First-principles data

the aqueous half-reaction [Pd(OH)2(H2O)4]²⁺ + 2 H⁺ + 2 e⁻ ⇌ [Pd(H2O)4]²⁺ + 2 H2O; ωB97M-V/C-PCM//B3LYP-D4 with no outer waters (remark: the same calculation in ωB97M-V/SMD missed its lab check); standard reduction potential on the SHE scale 1.96 V
the aqueous half-reaction [Ti(OH)3(H2O)3]⁺ + H⁺ + e⁻ ⇌ [Ti(OH)2(H2O)4]⁺; r2SCAN-D4/SMD//B3LYP-D4 with 12 explicit outer waters (remark: the method's mean absolute error on like measurements is 0.30 V); standard reduction potential on the SHE scale -0.60 V
aqueous half-reaction [MnO4]⁻ + H⁺ + e⁻ ⇌ [MnO3(OH)]⁻; PBE0-D3(BJ)/SMD//B3LYP-D4 with no outer waters (remark: the same calculation in ωB97M-V/SMD missed its lab check; the method's mean absolute error on like measurements is 0.38 V); standard reduction potential on the SHE scale 1.46 V
aqueous half-reaction [Co(OH)4(H2O)2]⁻ + H⁺ + e⁻ ⇌ [Co(OH)3(H2O)2]⁻ + H2O; r2SCAN-D4/SMD//B3LYP-D4 with 12 explicit outer waters (remark: the method's mean absolute error on like measurements is 0.30 V); standard reduction potential on the SHE scale 0.66 V
the aqueous half-reaction [VOCl(H2O)4]⁺ + H⁺ + e⁻ ⇌ [VCl(OH)(H2O)4]⁺; r2SCAN-D4/SMD//B3LYP-D4 with 12 explicit outer waters (remark: the method's mean absolute error on like measurements is 0.30 V); standard reduction potential on the SHE scale 0.25 V
aqueous half-reaction [SeO2(OH)2] + 2 e⁻ ⇌ [SeO3]²⁻ + H2O; r2SCAN-D4/SMD//B3LYP-D4 with 12 explicit outer waters (remark: the method's mean absolute error on like measurements is 0.30 V; a structure keeps a stray imaginary mode; a species often fell apart among outer waters); standard reduction potential on the SHE scale 0.70 V
aqueous half-reaction [MoF5(H2O)] + e⁻ ⇌ [MoF5(H2O)]⁻; LC-ωPBE-D3(BJ)/SMD//B3LYP-D4 with no outer waters and a literature proton hydration energy (remark: the same calculation in ωB97M-V/SMD missed its lab check; the method's mean absolute error on like measurements is 0.44 V); standard reduction potential on the SHE scale 1.07 V
the aqueous half-reaction [Cu(CH4N2O)(H2O)5]²⁺ + e⁻ ⇌ [Cu(CH4N2O)(H2O)2]⁺ + 3 H2O, ligand, in any protonation state: urea; PBE0-D3(BJ)/SMD//B3LYP-D4 with 12 explicit outer waters (remark: the method's mean absolute error on like measurements is 0.19 V); standard reduction potential on the SHE scale 0.38 V
the aqueous half-reaction [RuO4] + H2O + H⁺ + e⁻ ⇌ [RuO3(OH)(H2O)]; ωB97M-V/SMD//B3LYP-D4 with 12 explicit outer waters (remark: the method's mean absolute error on like measurements is 0.19 V; spin-contaminated); standard reduction potential on the SHE scale 1.55 V
the aqueous half-reaction [MoO3F(OH)]²⁻ + H2O + H⁺ + e⁻ ⇌ [MoOF(OH)4]²⁻; r2SCAN-D4/SMD//B3LYP-D4 with no outer waters (remark: the same calculation in ωB97M-V/SMD missed its lab check; the method's mean absolute error on like measurements is 0.26 V); standard reduction potential on the SHE scale -0.68 V
aqueous half-reaction [Ce(C3H3O4)(OH)(H2O)6]²⁺ + H2O + e⁻ ⇌ [Ce(C3H2O4)(H2O)8]⁺, ligand, in any protonation state: malonate; LC-ωPBE-D3(BJ)/SMD//B3LYP-D4 with no outer waters and a literature proton hydration energy (remark: the same calculation in ωB97M-V/SMD missed its lab check; the method's mean absolute error on like measurements is 0.44 V); standard reduction potential on the SHE scale 2.10 V
reduction [PtCl2(OH)3(H2O)]⁻ + 2 H⁺ + 2 e⁻ → [PtCl2(OH)(H2O)]⁻ + 2 H2O in aqueous solution; ωB97M-V/SMD//B3LYP-D4 with 12 explicit outer waters plus a DLPNO-CCSD(T) correction found without them (remark: the method's mean absolute error on like measurements is 0.09 V); standard reduction potential on the SHE scale 1.02 V
aqueous half-reaction [Cu(C3H2O4)(H2O)3] + e⁻ ⇌ [Cu(C3H2O4)(H2O)2]⁻ + H2O, ligand, in any protonation state: malonate; r2SCAN-D4/SMD//B3LYP-D4 with 12 explicit outer waters (remark: the method's mean absolute error on like measurements is 0.30 V); standard reduction potential on the SHE scale -0.30 V
aqueous half-reaction [RuO2F3(H2O)]⁻ + 2 H⁺ + 2 e⁻ ⇌ [RuF3(OH)2(H2O)]⁻; ωB97M-V/SMD//B3LYP-D4 with 12 explicit outer waters (remark: the method's mean absolute error on like measurements is 0.19 V); standard reduction potential on the SHE scale 1.61 V
the aqueous half-reaction [Cu(C4H5NO4)(H2O)3] + e⁻ ⇌ [Cu(C4H5NO4)(H2O)]⁻ + 2 H2O, ligand, in any protonation state: iminodiacetate; ωB97M-V/C-PCM//B3LYP-D4 with no outer waters and a literature proton hydration energy (remark: the same calculation in ωB97M-V/SMD missed its lab check); standard reduction potential on the SHE scale -0.22 V
aqueous half-reaction [Ru(NH2OH)(H2O)5]³⁺ + e⁻ ⇌ [Ru(NH2OH)(H2O)5]²⁺, ligand, in any protonation state: hydroxylamine; ωB97M-V/SMD//B3LYP-D4 with 12 explicit outer waters (remark: the method's mean absolute error on like measurements is 0.19 V); standard reduction potential on the SHE scale 0.43 V